alpha-SnO (space group P4/nmm), interstitial Au by DD-RSH-CAM → d_min(Au–Sn), q = +1 2.54 Å